Compound; Space group; System; Method; Calculated band gap [eV]; lab value
MoVO5; P4/n, tetragonal; -; rSCAN; 0.63; optical gap = 0.9 eV (direct allowed extrapolation, lower of two edges, photoacoustic spectroscopy)
Zn4GeSiO8; I-4; +1.2% shear strain between [001] and [100]; PBEsol; 2.28; -